{"compound": "C", "space_group": "Fd-3m", "system": "As on C's site next to Sn on C's site", "method": "HSE06", "remark": "As_C–Sn_C(+1) may not be converged", "binding energy ((As_C-Sn_C)• formed from As_C• + Sn_C×, positive if bound) [eV]": -2.90}
{"compound": "GaN", "system": "substitutional B impurity at the Ga site complexed with a Ga vacancy", "method": "HSE06", "remark": "B_Ga–v_Ga(+2) can rearrange into a lower defect; the host may rearrange around B_Ga–v_Ga(+2); B_Ga–v_Ga can rearrange into a lower defect", "binding energy ((B_Ga-V_Ga)•• formed from B_Ga• + V_Ga•, positive if bound) [eV]": 0.71}
{"compound": "4H-SiC", "system": "substitutional S impurity at the C site complexed with a substitutional Ti impurity at the Si site", "method": "r²SCAN", "binding energy ((S_C-Ti_Si)•• formed from S_C•• + Ti_Si×, positive if bound) [eV]": 0.82, "binding energy ((S_C-Ti_Si)• formed from S_C• + Ti_Si×, positive if bound) [eV]": 1.31, "binding energy ((S_C-Ti_Si)× formed from S_C× + Ti_Si×, positive if bound) [eV]": 1.42}
{"compound": "alpha-quartz SiO₂", "space_group": "P3₂21", "system": "F interstitial defect complexed with a F interstitial defect", "method": "HSE06", "remark": "the host may rearrange around F_i–F_i(0); F_i can rearrange into a lower defect", "binding energy ((Fᵢ-Fᵢ)× formed from Fᵢ× + Fᵢ×, positive if bound) [eV]": 2.23}
{"compound": "sapphire (Al₂O₃)", "system": "substitutional Cl impurity at the O site complexed with a substitutional Zn impurity at the Al site", "method": "PBE0", "binding energy ((Cl_O-Zn_Al)•• formed from Cl_O• + Zn_Al•, positive if bound) [eV]": 0.80, "binding energy ((Cl_O-Zn_Al)• formed from Cl_O• + Zn_Al×, positive if bound) [eV]": 0.81, "binding energy ((Cl_O-Zn_Al)× formed from Cl_O• + Zn_Al′, positive if bound) [eV]": 1.02}
{"compound": "HfO2", "space_group": "Pca21", "system": "Mg on Hf's site next to Y on Hf's site", "method": "r²SCAN", "binding energy ((Mg_Hf-Y_Hf)′′′ formed from Mg_Hf′′ + Y_Hf′, positive if bound) [eV]": -0.25}
{"compound": "β-Ga2O3", "space_group": "C2/m", "system": "Al on Ga's site next to Sn on Ga's site", "method": "HSE06", "binding energy ((Al_Ga-Sn_Ga)• formed from Al_Ga× + Sn_Ga•, positive if bound) [eV]": 0.01}
{"compound": "monoclinic ZrO₂", "space_group": "P2₁/c", "system": "substitutional Sc impurity at the Zr site complexed with a substitutional Ta impurity at the Zr site", "method": "PBE0", "remark": "the host may rearrange around Sc_Zr(+1)", "binding energy ((Sc_Zr-Ta_Zr)•• formed from Sc_Zr• + Ta_Zr•, positive if bound) [eV]": -0.02}